{"formula": "Au5Cu3Sn8", "sg": "P3m1, no. 156", "xc": "rev-vdW-DF2", "density of states within about 0.4 eV of the Fermi energy [states/eV per atom]": 0.346}
{"formula": "H2O3V", "sg": "C2/c, no. 15", "case": "Ta_V defect, with 25% tantalum", "xc": "r2SCAN+D3(BJ)", "total spin magnetic moment of the cell [μB]": 4, "largest atomic spin magnetic moment [μB]": 1.153}
{"formula": "LaPd2Au", "sg": "Pmma", "case": "(001) surface, 20.5 Å film", "xc": "r2SCAN+SOC", "E_vac − EF [eV]": 3.9}
{"formula": "samarium dihydride(110) surface", "sg": "Fm-3m, no. 225", "case": "film thickness 9.6 Å", "xc": "DFT (PBEsol)", "net magnetic moment μ [Bohr magnetons per atom]": 2.0}